Q: What does DFT (r2SCAN) give for C_O in alpha-quartz silicon dioxide (in the q = -2 charge state) (remark: such values missed their lab check)?
A: The initial-state O 1s binding-energy shift from the perfect crystal (mean over 2 atoms 1.7 Å from the defect's centre) is -2.16 eV, the initial-state O 1s binding-energy shift from the perfect crystal (one atom 1.8 Å from the defect's centre) is -2.01 eV, the initial-state O 1s binding-energy shift from the perfect crystal (one atom 3.2 Å from the defect's centre) is -1.91 eV, the initial-state O 1s binding-energy shift from the perfect crystal (one atom 3.3 Å from the defect's centre, the lower in value of 2 sorts there) is -5.12 eV, the initial-state O 1s binding-energy shift from the perfect crystal (one atom 3.3 Å from the defect's centre, the higher in value of 2 sorts there) is -1.80 eV and the initial-state O 1s binding-energy shift from the perfect crystal (one atom 3.7 Å from the defect's centre) is -1.78 eV.

Task: estimate the scalar-relativistic MP2 result for the neon–yttrium neutral-atom pair in isolation (lowest state found, head-on (180° c.m. scattering), c.m. energies) (remark: not checked against measurements).
Answer: distance of closest approach (at 3000 eV) 0.3032 Å

Task: estimate the r2SCAN+rVV10 result for a full inhibitor layer of phenol (bound by phenol → C6H5O* + ½ H2) on pristine Mo(110) (supercell area 1.54 nm², surface density 2.6 molecules per nm²).
Answer: work function 3.68 eV

Q: What does RPBE//rev-vdW-DF2 give for C2H5 adlayer on the Al-terminated θ-CuAl2(001) surface (1.46 nm² of surface per periodic cell) (remark: not checked against measurements; the surface itself rearranges)?
A: The mean formation energy per adsorbate (4.1 per nm², against CH4(g) and H2(g)) is 1.44 eV, the mean formation energy per adsorbate (4.8 per nm², against CH4(g) and H2(g)) is 1.49 eV, the mean formation energy per adsorbate (5.5 per nm², against CH4(g) and H2(g)) is 1.60 eV, the mean formation energy per adsorbate (6.2 per nm², against CH4(g) and H2(g)) is 1.70 eV, the mean formation energy per adsorbate (8.2 per nm², against CH4(g) and H2(g)) is 2.12 eV and the mean formation energy per adsorbate (8.9 per nm², against CH4(g) and H2(g)) is 2.37 eV.

Q: What does ωB97M-V//ωB97X-D3(BJ) give for gas-phase fragmentation of the Rh(SiH3)(CO)⁻ anion to Rh(CO)⁻ and neutral SiH3 (remark: not checked against measurements)?
A: The dissociation energy at 0 K is 3.30 eV.

Q: What does HSE06 ΔSCF give for an O atom (bonded to 2 Si at 1.61 to 1.64 Å with an angle of 152°; 2.0 Å from the defect's centre; 5.5 Å into the amorphous SiO2 from the interface) at a Si dangling bond (backed by three O) with added F (charge 0; 5.6 Å into the amorphous SiO2 from the interface) in a stack of nitrided SiO2 layer on (001)-oriented Si (remark: atoms' shifts narrowly missed their lab check; one small model of the interface)?
A: The core-level O 1s binding-energy shift (relative to the mean line inside the amorphous SiO2 without the defect) is 0.32 eV.

Q: What does ωB97M-V without VV10//ωB97X-D3(BJ) give for gaseous SnF4(NHMe2) (name: (dimethylamine)tetrafluorotin) (remark: not checked against measurements)?
A: The mean static electronic polarizability is 10.2 Å³.

Q: What does r2SCAN molecular dynamics give for the recoil ejection of H from the surface of Si(111), with one H on each top Si atom (kick along the outward normal to the H atom, which has 1 H-Si bond to the surface and is outermost, 1.15 nm² cell at 0 K, one trajectory after a recoil of 3.642 eV)?
A: The gain in potential energy (at 2.16 fs) is 1.15 eV, the gain in potential energy (at 5.06 fs) is 2.53 eV, the gain in potential energy (at 9.53 fs) is 3.14 eV and the gain in potential energy (at 14.91 fs) is 3.36 eV.

Q: What does ωB97M-V//ωB97X-D3(BJ) give for the gas-phase dissociative electron attachment e⁻ + SiH2(OMe) → SiH(OMe)⁻ + H (remark: not checked against measurements)?
A: The thermochemical threshold energy at 0 K is 1.90 eV.

Task: estimate the ωB97M-V//ωB97X-D3(BJ) result for gaseous MgH2 (name: magnesium dihydride).
Answer: H 1s share of the orbital emptied by vertical ionization 95 %, share of the orbital emptied by vertical ionization that lies outside the free atoms' occupied shells 5 % and root-mean-square radius of the orbital emptied by vertical ionization 1.9 Å

Task: estimate the DFT (r2SCAN) result for Te on N's site at the I1 stacking fault on (0001) in InN (P63mc) (charge +1) (remark: not checked against measurements).
Answer: segregation energy (on the site nearest the fault plane, negative if bound, from the side of the polar fault on which the guest's energy is lower) -0.032 eV and segregation energy (on the lowest site near the fault, negative if bound, from the side of the polar fault on which the guest's energy is lower) -0.062 eV

Task: estimate the DFT (r2SCAN) result for the (N_O + H_i) complex in rutile germania (P4_2/mnm, No. 136) (in the q = 0 charge state).
Answer: Bader charge of Ge (one atom 2.0 Å from the defect's centre) 2.53 e, Bader charge of Ge (mean over 2 atoms 2.1 Å from the defect's centre) 2.52 e, Bader charge of O (mean over 2 atoms 2.3 Å from the defect's centre) -1.30 e, Bader charge of O (mean over 2 atoms 2.4 Å from the defect's centre) -1.30 e, Bader charge of O (one atom 2.5 Å from the defect's centre) -1.30 e and Bader charge of O (one atom 2.6 Å from the defect's centre) -1.29 e